Relaxed structures from a DFT study of an O vacancy near the interface of HfO2/SiO2 on Si(110)

They can include metastable forms and reference structures, such as a clean host or a free molecule. Learned potentials proposed many of the starting structures, and made any amorphous part.

A reaction's end (H5Hf34O129Si122, charge +1), relaxed in r2SCAN:
290
Lattice="10.8885 0 0 0 11.549 0 -0.6497 0.8591 35.8661" pbc="T T T"
Si 2.395 5.843 0.164
Si 8.006 6.008 0.237
Si 2.529 9.869 0.247
Si 6.755 3.957 0.313
Si 1.183 7.904 0.308
Si 6.703 7.985 0.254
Si 7.914 10.035 0.344
Si 6.507 0.371 0.532
Si 2.578 2.132 0.477
Si 8.102 2.054 0.515
Si 1.099 3.937 0.541
Si 1.22 0.229 0.555
Si 3.929 5.968 2.068
Si 9.328 5.986 2.244
Si 5.304 7.917 2.179
Si 3.889 9.81 2.212
Si 5.36 4.076 2.254
Si 10.723 7.918 2.272
Si 9.329 9.854 2.273
Si 5.185 0.213 2.406
Si 10.75 0.182 2.441
Si 9.425 2.112 2.421
Si 3.938 2.189 2.373
Si 10.687 4.065 2.446
Si 2.595 5.999 4.103
Si 6.642 0.197 4.249
Si 6.661 4.087 4.217
Si 8.011 6.009 4.196
Si 1.191 7.903 4.2
Si 6.618 7.905 4.159
Si 2.568 9.809 4.187
Si 7.995 9.819 4.215
Si 1.247 0.202 4.291
Si 7.982 2.133 4.263
Si 2.546 2.174 4.263
Si 1.209 4.104 4.302
Si 5.29 4.084 6.132
Si 3.918 6 6.084
Si 9.365 6.008 6.132
Si 5.285 7.911 6.098
Si 10.747 7.913 6.149
Si 3.937 9.832 6.121
Si 9.367 9.831 6.146
Si 5.281 0.219 6.155
Si 10.73 0.214 6.158
Si 3.938 2.158 6.155
Si 9.373 2.15 6.178
Si 10.728 4.089 6.219
Si 1.235 0.221 8.035
Si 8 6.009 8.046
Si 6.623 7.916 8.031
Si 6.639 0.232 8.073
Si 2.582 2.16 8.077
Si 8.009 2.158 8.106
Si 1.216 4.077 8.143
Si 6.645 4.079 8.064
Si 2.585 5.99 8.056
Si 1.235 7.93 8.066
Si 2.593 9.848 8.065
Si 7.984 9.839 8.069
Si 9.425 6.027 9.918
Si -0.178 11.765 9.882
Si 5.279 0.241 9.992
Si 3.906 2.172 10.027
Si 9.414 2.157 10.017
Si 5.329 4.061 10.021
Si 3.929 5.965 10.013
Si 5.263 7.914 9.955
Si -0.137 7.955 9.976
Si 3.928 9.857 10.028
Si 9.358 9.856 9.987
Si -0.146 4.104 10.084
Si 6.88 4.059 11.836
Si 8.118 6.036 11.826
Si 6.715 7.908 11.789
Si 1.143 11.767 11.768
Si 2.396 2.202 11.869
Si 1.24 7.915 11.888
Si 8.016 9.865 11.941
Si 6.668 11.816 11.881
Si 8.137 2.089 11.995
Si 2.553 5.996 11.955
Si 2.531 9.878 11.957
Si 1.062 4.112 12.141
Si 5.377 4.166 13.542
Si 3.859 2.386 13.623
Si 5.163 0.463 13.654
Si 5.404 8.076 13.686
Si 4.082 9.96 13.741
Si -0.106 11.687 13.72
Si 9.316 6.038 13.84
Si 4.073 6.086 13.751
Si -0.078 7.861 13.805
Si 9.443 9.72 13.845
Si 9.31 1.926 14.101
Si 10.492 4.037 14.178
O 1.227 11.674 14.75
H 5.901 0.622 14.911
H 8.314 6.248 14.926
O 6.354 8.456 14.98
O 3.257 2.857 15.127
O 5.583 4.074 15.228
O 3.427 5.575 15.216
O 0.806 8.03 15.226
O 8.772 9.38 15.338
O 8.346 1.481 15.39
O 3.811 9.709 15.372
O 0.269 4.268 15.711
Si 4.031 4.155 15.805
Si 7.291 9.275 16
O 6.935 10.839 16.297
Si 1.262 11.565 16.343
Si 7.671 0.708 16.656
Si 0.884 8.706 16.672
O 0.362 10.261 16.761
Si 3.449 9.918 16.902
O 0.637 1.314 17.002
O 2.729 11.37 16.989
Si -0.114 4.541 17.243
O 6.522 1.636 17.324
O 2.396 8.727 17.263
O 3.913 4.124 17.393
O 9.422 5.439 17.392
O 7.16 8.462 17.387
O -0.033 7.952 17.742
O 8.805 11.92 17.785
O 10.456 3.215 18.121
O 1.088 5.268 18.063
O 4.544 9.895 18.108
Si 0.603 2.031 18.43
Si 8.613 5.817 18.716
O 7.026 5.911 18.681
Si 6.106 2.157 18.827
O 2.053 2.43 19.049
O 8.955 7.384 19.23
H 5.932 11.502 19.157
Hf 3.753 3.711 19.281
Si 10.505 7.925 19.293
Hf 6.828 8.075 19.261
O 7.34 3.028 19.439
Hf 9.473 11.095 19.4
O 4.59 7.722 19.547
O 0.14 1.01 19.643
Si 4.239 9.327 19.624
O 6.299 0.635 19.744
Si 1.28 5.474 19.673
O 7.912 9.831 19.663
O 2.849 5.545 19.974
O -0.354 9.372 20.033
O 9.002 5.015 20.078
O 0.553 6.887 20.085
O 2.932 9.964 20.279
O 0.61 4.285 20.543
O 5.058 4.803 20.491
O 5.596 9.656 20.49
Hf 7.001 4.532 20.67
O 3.456 2.632 21.039
O 6.677 6.784 20.996
Hf 1.777 1.435 21.139
O 8.954 11.551 21.286
Hf 4.43 6.588 21.373
Hf 7.014 10.77 21.448
Hf 10.098 4.731 21.911
O 6.359 2.996 22.017
O 3.034 7.957 22.017
O 0.698 11.166 21.968
O 9.582 7.389 22.153
Hf 10.046 9.374 22.222
O 3.168 11.982 22.205
Hf 2.481 9.972 22.275
O 7.826 9.191 22.377
Hf 4.681 2.009 22.456
O 8.011 5.017 22.512
O 5.698 11.745 22.613
O 9.486 2.957 22.696
O 1.061 2.176 22.791
O 3.371 5.575 22.83
Hf 7.698 7.114 22.781
O 0.539 5.524 23.021
O 5.598 7.341 23.127
O 0.919 8.777 23.058
Hf 10.124 0.935 23.184
Hf 1.785 6.948 23.484
Hf 7.597 2.973 23.676
O 8.227 1.083 23.825
O 3.616 2.996 23.835
O 9.648 10.529 23.756
O 3.792 9.888 23.869
O 5.922 4.665 24.446
O 5.852 1.848 24.558
Hf 3.964 4.899 24.62
O 6.366 9.95 24.646
Hf 5.009 11.467 24.626
O 8.278 6.759 24.745
Hf 4.936 8.366 24.686
Hf 1.899 2.277 24.811
O 3.321 7.078 24.872
O 0.17 1.108 24.966
O 3.181 0.728 25.28
O 2.019 4.267 25.361
O 0.663 6.756 25.379
Hf 8.305 10.418 25.446
O 7.875 3.45 25.618
O 9.848 9.209 25.922
Hf 7.127 5.405 26.016
O 5.821 7.011 26.065
Hf 9.788 7.31 26.099
O 8.852 11.96 26.446
Hf 6.343 2.297 26.629
O 5.461 11.782 26.611
O 3.827 5.424 26.724
O 4.567 9.239 26.664
O 1.562 1.971 26.899
Hf 1.685 5.647 26.887
Hf -0.123 12.012 27.031
O 7.442 9.625 27.077
O 4.334 2.514 27.154
O 6.146 4.251 27.337
O 8.572 6.085 27.299
Hf 3.235 0.728 27.419
O 1.7 10.793 27.387
Hf 4.435 7.334 27.548
O 0.097 4.591 27.603
O 2.432 7.547 27.662
O -0.127 7.344 27.953
Hf 5.847 10.145 27.986
Hf 1.071 9.007 28.283
Hf 4.37 4.137 28.423
O 10.303 10.379 28.444
O -0.473 1.685 28.468
O 6.782 1.83 28.463
O 2.419 4.465 28.507
Hf 0.982 2.977 28.757
Hf 9.725 5.636 28.988
O 5.422 8.461 28.996
O 4.329 11.399 28.967
O 4.867 6.012 29.076
O 2.591 1.73 29.254
O 7.897 11.321 29.408
O 8.198 4.62 29.746
Si 9.329 10.595 29.736
Si 7.258 1.21 29.863
O 0.145 4.329 30.139
O 1.641 8.946 30.106
O 8.857 9.168 30.234
O 4.616 3.246 30.312
Hf 4.074 1.085 30.581
O 8.327 2.165 30.582
O 9.713 6.801 30.581
Hf 5.319 7.137 30.71
O 6.013 0.906 30.839
O 10.186 11.425 30.815
Si 8.127 3.705 31.072
O 7.175 7.393 31.196
Si 8.708 7.891 31.201
O 3.927 8.345 31.334
O 0.354 2.248 31.519
Si 2.335 8.42 31.498
Si 0.005 3.841 31.702
Si 5.134 3.972 31.725
O 4.757 5.517 31.749
O 6.735 3.828 31.866
O 1.757 6.953 31.868
Si -0.325 0.838 32.046
O 9.345 4.038 32.111
O 3.253 11.679 32.072
O 1.061 4.58 32.669
O 9.064 8.397 32.693
O 1.968 9.417 32.703
O 4.384 3.007 32.81
O 9.235 1.123 32.909
O 0.787 11.69 32.961
Si 2.217 10.965 33.1
Si 1.249 6.135 33.163
O -0.224 6.588 33.618
Si 9.584 7.697 34.041
Si 4.337 3.015 34.449
O 2.24 6.374 34.441
Si 8.978 1.154 34.5
O 2.675 10.972 34.66
O 8.382 6.94 34.811
O 8.169 2.495 34.93
O 2.795 3.047 34.925
O 5.112 4.374 34.91
H 5.144 8.835 34.932
O 8.208 11.331 34.912
O 5.027 1.655 35.008
O -0.606 8.826 34.964
O -0.456 1.253 35.16
H -0.497 4.624 35.268

A reaction's end (H5Hf34O129Si122, charge +1), relaxed in HSE06:
290
Lattice="10.8885 0 0 0 11.549 0 -0.6497 0.8591 35.8661" pbc="T T T"
Si 2.404 5.837 0.191
Si 6.768 3.946 0.335
Si 8.017 5.997 0.252
Si 1.192 7.893 0.34
Si 6.707 7.966 0.267
Si 2.542 9.855 0.266
Si 7.913 10.019 0.351
Si 6.512 0.359 0.54
Si 8.109 2.037 0.533
Si 2.587 2.114 0.486
Si 1.227 0.21 0.573
Si 1.116 3.923 0.55
Si 3.938 5.946 2.084
Si 9.342 5.964 2.248
Si 5.31 7.892 2.187
Si 3.901 9.785 2.222
Si 5.364 4.053 2.262
Si 10.728 7.899 2.288
Si 9.335 9.832 2.273
Si 5.19 0.189 2.409
Si 9.44 2.088 2.428
Si 3.945 2.164 2.378
Si 10.698 4.042 2.447
Si 10.758 0.156 2.452
Si 2.602 5.969 4.108
Si 6.652 0.166 4.243
Si 6.669 4.056 4.214
Si 8.017 5.978 4.187
Si 1.201 7.872 4.205
Si 6.627 7.873 4.157
Si 2.576 9.776 4.189
Si 8 9.787 4.208
Si 1.259 0.168 4.291
Si 2.551 2.142 4.261
Si 7.987 2.103 4.256
Si 1.218 4.073 4.299
Si 5.289 0.178 6.142
Si 10.733 0.174 6.142
Si 3.948 2.118 6.142
Si 5.296 4.045 6.12
Si 3.926 5.96 6.084
Si 9.374 5.968 6.113
Si 5.292 7.87 6.089
Si 10.751 7.873 6.14
Si 3.948 9.792 6.112
Si 9.374 9.79 6.13
Si 9.382 2.111 6.159
Si 10.734 4.05 6.206
Si 6.655 4.032 8.04
Si 8.007 5.961 8.015
Si 1.241 7.881 8.047
Si 6.632 7.867 8.014
Si 2.595 9.798 8.044
Si 7.992 9.788 8.046
Si 1.244 11.721 8.005
Si 2.586 2.112 8.054
Si 8.015 2.109 8.076
Si 1.225 4.03 8.121
Si 2.591 5.945 8.052
Si 6.649 11.731 8.053
Si -0.168 11.703 9.843
Si 9.434 5.971 9.875
Si 5.271 7.863 9.934
Si 3.914 2.12 9.993
Si 9.424 2.096 9.971
Si -0.142 4.047 10.049
Si 5.324 4.011 9.981
Si 3.936 5.914 10.009
Si -0.122 7.893 9.954
Si 3.934 9.796 9.998
Si 9.371 9.795 9.953
Si 5.275 11.73 9.957
Si 1.181 11.695 11.703
Si 2.404 2.142 11.823
Si 6.867 4.004 11.78
Si 8.1 5.979 11.757
Si 6.724 7.86 11.765
Si 6.652 11.737 11.844
Si 8.096 2.025 11.902
Si 1.265 7.84 11.859
Si 2.555 9.802 11.932
Si 8.039 9.814 11.903
Si 2.578 5.921 11.969
Si 1.07 4.05 12.094
Si 5.394 4.057 13.517
Si 5.155 0.371 13.629
Si 3.86 2.296 13.583
Si -0.068 11.69 13.635
Si 9.298 5.984 13.749
Si -0.08 7.787 13.749
Si 5.421 7.978 13.677
Si 4.089 9.853 13.741
Si 4.104 5.972 13.785
Si 9.5 9.692 13.785
Si 9.295 1.872 13.947
Si 10.446 3.973 14.061
O 1.246 0.354 14.658
H 5.893 0.597 14.875
H 8.311 6.172 14.85
O 6.372 8.357 14.97
O 3.293 2.752 15.099
O 5.64 3.919 15.192
O 0.774 7.874 15.186
O 8.782 9.343 15.246
O 8.389 1.39 15.26
O 3.523 5.448 15.274
O 3.777 9.544 15.353
O 0.141 4.155 15.623
Si 4.108 3.998 15.813
Si 7.322 9.224 15.932
O 6.938 10.792 16.187
Si 1.31 11.599 16.226
O 0.419 10.258 16.403
Si 7.816 0.576 16.531
Si 0.813 8.697 16.56
Si 3.388 9.831 16.87
O 2.766 11.325 16.859
O 0.729 1.265 17.059
Si -0.257 4.461 17.138
O 2.285 8.692 17.247
O 9.22 5.268 17.305
O 6.875 1.597 17.378
O 4.027 3.865 17.404
O 7.237 8.46 17.351
O -0.249 8.133 17.623
O 8.972 11.643 17.567
O 0.873 5.349 17.873
O 10.42 3.154 18.07
O 4.465 9.838 18.083
Si 0.581 2.001 18.461
Si 8.516 5.678 18.673
O 6.93 5.9 18.668
Si 6.336 1.588 18.894
H 5.017 0.927 18.954
O 1.972 2.478 19.163
O 8.976 7.2 19.225
Hf 6.86 7.999 19.188
Si 10.436 7.999 19.196
Hf 3.818 3.801 19.34
O 6.034 3.12 19.391
Hf 9.234 11.188 19.435
Si 1.195 5.573 19.452
O 2.769 5.466 19.638
O 0.033 1.004 19.656
Si 4.246 9.597 19.686
O 4.78 8.017 19.808
O 7.785 9.694 19.795
O 7.394 0.785 19.884
O 0.669 7.068 19.866
O 8.755 4.707 19.962
O 10.367 9.424 19.975
O 2.827 10.045 20.292
O 0.444 4.526 20.411
O 5.365 10.306 20.592
Hf 6.827 4.591 20.723
O 4.898 5.01 20.675
O 3.585 2.538 20.936
O 6.725 6.771 21.038
Hf 1.798 1.39 21.134
Hf 7.013 10.847 21.528
O 9.099 11.351 21.491
Hf 4.529 6.808 21.574
Hf 10.053 4.763 21.898
O 0.764 11.218 21.993
O 6.376 3.058 22.06
O 9.576 7.427 22.093
O 3.061 8.063 22.091
Hf 10.013 9.459 22.211
Hf 2.493 10.04 22.32
O 3.198 12.051 22.313
Hf 4.669 2.082 22.511
O 8.006 5.052 22.499
O 7.824 9.238 22.501
O 1.078 2.222 22.734
O 9.499 2.986 22.714
O 5.753 11.894 22.71
Hf 7.754 7.167 22.808
O 3.346 5.69 22.863
O 0.497 5.564 23.002
O 0.914 8.82 23.031
Hf 10.152 0.945 23.199
O 5.651 7.472 23.18
Hf 1.742 6.999 23.502
Hf 7.628 2.989 23.711
O 8.249 1.108 23.837
O 3.596 3.106 23.832
O 3.802 9.972 23.947
O 9.753 10.548 23.857
O 5.894 4.787 24.484
O 5.865 1.95 24.631
Hf 3.938 5.002 24.662
O 6.361 10.041 24.706
Hf 5.013 11.554 24.666
Hf 1.903 2.357 24.825
O 8.312 6.762 24.762
Hf 4.928 8.467 24.772
O 3.331 7.155 24.888
O 0.204 1.191 24.974
O 3.195 0.838 25.31
O 2.03 4.339 25.409
O 0.691 6.794 25.381
Hf 8.334 10.451 25.467
O 7.865 3.52 25.637
Hf 7.114 5.467 26.039
O 9.812 9.192 26.002
O 5.838 7.094 26.119
Hf 9.807 7.306 26.122
O 8.911 11.99 26.442
Hf 6.335 2.373 26.679
O 4.57 9.297 26.719
O 5.417 11.856 26.662
O 3.83 5.505 26.772
O 1.578 2.035 26.922
Hf 1.686 5.731 26.951
Hf -0.088 12.071 27.048
O 7.43 9.741 27.12
O 4.344 2.588 27.222
O 8.579 6.132 27.33
O 6.15 4.315 27.379
O 1.715 10.847 27.409
Hf 3.25 0.801 27.453
O 0.103 4.632 27.629
Hf 4.458 7.399 27.608
O 2.46 7.623 27.689
O -0.05 7.324 27.951
Hf 5.844 10.223 28.036
Hf 1.08 9.057 28.304
O -0.446 1.73 28.488
O 6.826 1.854 28.483
Hf 4.369 4.214 28.47
O 10.33 10.431 28.477
O 2.42 4.543 28.553
Hf 0.994 3.033 28.768
Hf 9.726 5.663 29.016
O 5.435 8.528 29.045
O 4.321 11.462 29.009
O 4.879 6.079 29.13
O 2.606 1.8 29.287
O 7.939 11.374 29.476
O 8.203 4.665 29.792
Si 9.373 10.657 29.78
Si 7.282 1.259 29.899
O 1.657 8.971 30.119
O 0.14 4.356 30.167
O 4.635 3.311 30.348
O 8.914 9.232 30.287
Hf 4.083 1.147 30.62
O 8.335 2.218 30.627
O 9.713 6.856 30.58
Hf 5.337 7.198 30.762
O 10.251 11.476 30.845
O 6.022 0.958 30.851
Si 8.139 3.754 31.117
O 7.193 7.477 31.222
Si 8.73 7.946 31.228
O 3.929 8.388 31.374
Si 2.338 8.463 31.521
O 0.365 2.295 31.579
Si 0.014 3.881 31.733
Si 5.154 4.023 31.765
O 4.79 5.569 31.795
O 6.751 3.876 31.912
O 1.759 7.005 31.908
Si -0.294 0.879 32.091
O 9.359 4.088 32.148
O 3.278 11.726 32.111
O 1.082 4.624 32.681
O 9.093 8.411 32.728
O 1.962 9.474 32.703
O 4.4 3.039 32.829
O 9.25 1.123 32.937
O 0.824 11.752 33.01
Si 2.242 11.005 33.13
Si 1.264 6.168 33.194
O -0.208 6.598 33.662
Si 9.592 7.701 34.074
Si 8.974 1.137 34.523
Si 4.352 3.017 34.469
O 2.256 6.395 34.469
O 2.696 10.964 34.688
O 8.381 6.941 34.822
O 2.812 3.036 34.943
O 5.125 4.371 34.935
H 5.157 8.812 34.941
O 8.19 11.318 34.912
O 5.043 1.657 35.015
O 8.174 2.48 34.952
O -0.604 8.818 35.008
O -0.471 1.215 35.2
H -0.473 4.614 35.274

A reaction's end (H5Hf34O129Si122, charge +1), relaxed in HSE06:
290
Lattice="10.8885 0 0 0 11.549 0 -0.6497 0.8591 35.8661" pbc="T T T"
Si 2.4 5.836 0.19
Si 8.016 5.994 0.271
Si 1.184 7.893 0.335
Si 6.71 7.967 0.272
Si 2.54 9.852 0.259
Si 6.765 3.948 0.35
Si 7.909 10.024 0.352
Si 6.508 0.364 0.54
Si 8.107 2.039 0.538
Si 2.587 2.117 0.489
Si 1.23 0.211 0.574
Si 1.113 3.924 0.556
Si 3.934 5.947 2.088
Si 5.308 7.892 2.19
Si 3.896 9.785 2.223
Si 5.36 4.054 2.276
Si 9.342 5.965 2.264
Si 10.727 7.9 2.292
Si 9.335 9.836 2.277
Si 5.186 0.19 2.412
Si 9.441 2.087 2.433
Si 3.942 2.164 2.386
Si 10.762 0.157 2.458
Si 10.697 4.043 2.456
Si 2.601 5.97 4.115
Si 6.65 0.167 4.246
Si 6.668 4.057 4.227
Si 8.016 5.979 4.201
Si 1.199 7.874 4.21
Si 6.626 7.875 4.161
Si 2.576 9.777 4.194
Si 8 9.789 4.213
Si 1.258 0.169 4.3
Si 2.55 2.142 4.27
Si 7.987 2.103 4.262
Si 1.218 4.074 4.308
Si 5.289 0.179 6.148
Si 5.296 4.046 6.134
Si 3.926 5.961 6.092
Si 9.373 5.97 6.127
Si 5.291 7.872 6.093
Si 10.752 7.874 6.148
Si 3.947 9.793 6.12
Si 9.373 9.791 6.139
Si 10.733 0.174 6.152
Si 3.948 2.118 6.152
Si 9.381 2.112 6.167
Si 10.733 4.051 6.215
Si 8.004 5.964 8.03
Si 6.629 7.87 8.018
Si 1.244 11.722 8.016
Si 2.587 2.112 8.065
Si 8.015 2.111 8.086
Si 1.227 4.032 8.13
Si 6.655 4.033 8.057
Si 2.592 5.946 8.061
Si 1.242 7.881 8.058
Si 2.596 9.8 8.055
Si 7.993 9.788 8.057
Si 6.65 11.732 8.059
Si 9.43 5.973 9.892
Si 5.267 7.865 9.935
Si -0.17 11.704 9.853
Si 3.913 2.119 10.008
Si 9.431 2.102 9.978
Si 5.324 4.01 10.001
Si 3.936 5.914 10.02
Si -0.118 7.891 9.968
Si 3.93 9.802 10.014
Si 9.373 9.793 9.966
Si 5.28 11.732 9.966
Si -0.141 4.054 10.057
Si 1.162 11.704 11.724
Si 2.391 2.149 11.83
Si 6.868 4 11.805
Si 8.103 5.976 11.781
Si 6.723 7.857 11.759
Si 6.675 11.746 11.842
Si 8.116 2.034 11.916
Si 1.27 7.837 11.875
Si 2.544 9.811 11.95
Si 8.045 9.808 11.92
Si 2.589 5.914 11.988
Si 1.063 4.057 12.108
Si 5.155 0.39 13.6
Si 3.837 2.301 13.595
Si 5.406 4.026 13.557
Si 5.413 7.973 13.66
Si 4.104 9.87 13.735
Si -0.088 11.695 13.662
Si 4.125 5.955 13.806
Si 9.3 5.99 13.777
Si -0.065 7.782 13.771
Si 9.505 9.687 13.811
Si 9.286 1.897 13.985
Si 10.467 3.991 14.104
O 1.241 11.888 14.668
H 5.876 0.629 14.854
H 8.316 6.182 14.88
O 6.392 8.343 14.93
O 3.269 2.75 15.118
O 0.818 7.831 15.19
O 8.303 1.456 15.282
O 5.64 3.837 15.252
O 3.548 5.444 15.304
O 8.776 9.362 15.27
O 3.862 9.629 15.364
O 0.206 4.196 15.646
Si 4.089 3.986 15.843
Si 7.302 9.216 15.919
O 6.891 10.789 16.144
Si 1.287 11.565 16.234
O 0.436 10.198 16.389
Si 7.747 0.563 16.506
Si 0.891 8.656 16.564
H 6.356 2.352 16.797
Si 3.437 9.878 16.878
O 2.745 11.343 16.879
O 0.608 1.188 17.052
Si -0.181 4.484 17.174
O 2.378 8.688 17.205
O 6.645 1.586 17.326
O 9.34 5.352 17.338
O 7.188 8.476 17.333
O 4.057 3.85 17.433
O 8.844 11.729 17.6
O -0.107 8.075 17.666
O 0.99 5.281 17.958
O 10.419 3.161 18.051
O 4.501 9.892 18.099
Si 0.515 1.956 18.442
O 7.022 5.914 18.649
Si 8.611 5.774 18.694
O 1.949 2.376 19.092
Si 6.273 1.853 19.2
O 8.963 7.34 19.159
Hf 6.827 7.977 19.174
Si 10.456 8.03 19.223
O 7.168 3.192 19.327
Hf 3.672 3.759 19.362
Hf 9.125 11.19 19.471
Si 1.208 5.553 19.555
O -0.066 1.019 19.662
O 4.73 7.915 19.69
Si 4.197 9.495 19.663
O 2.795 5.544 19.77
O 7.736 9.665 19.814
O 7.224 0.64 19.86
O 0.578 7.007 19.953
O 10.362 9.465 19.967
O 8.962 4.988 20.069
O 2.743 9.902 20.191
O 0.559 4.4 20.472
O 5 4.857 20.49
Hf 6.963 4.597 20.705
O 5.258 10.126 20.695
O 6.697 6.769 21.011
Hf 1.679 1.438 21.137
O 3.279 2.787 21.092
Hf 4.487 6.689 21.47
Hf 6.915 10.789 21.541
O 9.019 11.35 21.502
Hf 10.08 4.694 21.907
O 6.335 3.077 22.035
O 3.074 8.005 22.037
O 0.723 11.223 21.994
O 9.553 7.472 22.105
O 3.177 12.037 22.066
Hf 9.985 9.467 22.211
Hf 2.485 10.014 22.218
Hf 4.604 2.109 22.383
O 8.042 5.042 22.519
O 7.782 9.231 22.524
O 9.441 2.919 22.679
O 5.686 11.925 22.672
O 1.025 2.204 22.814
O 3.36 5.621 22.811
Hf 7.733 7.16 22.795
O 0.494 5.569 22.988
O 0.925 8.814 22.971
O 5.604 7.413 23.122
Hf 10.115 0.923 23.242
Hf 1.746 6.998 23.461
Hf 7.572 2.956 23.713
O 3.614 3.039 23.839
O 8.222 1.069 23.901
O 3.788 9.981 23.85
O 9.739 10.524 23.869
O 5.895 4.744 24.465
O 5.882 1.929 24.647
Hf 3.939 4.965 24.625
Hf 4.986 11.575 24.638
Hf 4.903 8.459 24.684
O 6.324 10.054 24.674
Hf 1.876 2.341 24.825
O 8.292 6.77 24.75
O 3.317 7.129 24.837
O 0.17 1.174 25.013
O 3.156 0.804 25.284
O 2.017 4.329 25.369
O 0.676 6.805 25.357
Hf 8.3 10.473 25.459
O 7.865 3.517 25.624
Hf 7.108 5.461 26.015
O 9.777 9.205 26.009
O 5.817 7.084 26.054
Hf 9.79 7.319 26.104
O 8.885 11.984 26.479
O 5.37 11.85 26.648
Hf 6.336 2.367 26.678
O 3.82 5.483 26.73
O 4.536 9.277 26.657
O 1.57 2.033 26.921
Hf 1.673 5.72 26.908
O 7.392 9.748 27.101
Hf -0.11 12.06 27.064
O 4.336 2.583 27.202
O 8.567 6.131 27.311
Hf 3.236 0.797 27.436
O 6.145 4.31 27.366
O 1.707 10.84 27.404
Hf 4.44 7.379 27.546
O 0.095 4.63 27.611
O 2.444 7.606 27.648
O -0.071 7.329 27.938
Hf 5.783 10.206 27.982
Hf 1.077 9.047 28.289
O -0.45 1.733 28.5
O 6.813 1.83 28.482
Hf 4.358 4.205 28.451
O 2.413 4.549 28.527
O 10.336 10.423 28.492
Hf 0.992 3.037 28.756
Hf 9.72 5.667 28.994
O 5.386 8.518 29.001
O 4.301 11.451 28.999
O 4.865 6.075 29.087
O 2.606 1.807 29.277
O 7.967 11.378 29.5
O 8.2 4.661 29.772
Si 9.392 10.659 29.801
Si 7.281 1.248 29.9
O 1.665 8.955 30.101
O 0.14 4.362 30.156
O 4.63 3.305 30.338
O 8.942 9.237 30.32
Hf 4.081 1.141 30.603
O 8.322 2.221 30.63
O 9.701 6.843 30.575
Hf 5.321 7.203 30.715
O 6.016 0.947 30.847
O 10.283 11.476 30.86
Si 8.133 3.761 31.103
O 7.176 7.485 31.175
Si 8.719 7.934 31.223
O 3.931 8.393 31.374
Si 2.339 8.47 31.511
O 0.365 2.306 31.584
Si 0.01 3.893 31.721
Si 5.147 4.033 31.748
O 4.776 5.577 31.76
O 6.745 3.894 31.9
O 1.759 7.015 31.914
Si -0.283 0.89 32.1
O 9.353 4.098 32.135
O 3.28 11.738 32.112
O 1.077 4.631 32.675
O 9.05 8.372 32.74
O 1.952 9.491 32.683
O 4.401 3.065 32.833
O 9.256 1.128 32.942
O 0.833 11.778 33.035
Si 2.245 11.014 33.126
Si 1.265 6.172 33.192
O -0.204 6.597 33.673
Si 9.582 7.686 34.082
Si 8.97 1.143 34.524
Si 4.353 3.033 34.468
O 2.256 6.392 34.473
O 2.702 10.951 34.687
O 2.814 3.047 34.95
O 8.391 6.916 34.852
H 5.159 8.805 34.946
O 8.186 11.324 34.915
O 5.042 1.671 35.018
O 8.167 2.485 34.955
O 5.122 4.384 34.951
O -0.617 8.815 35.009
O -0.483 1.223 35.218
H -0.481 4.611 35.284
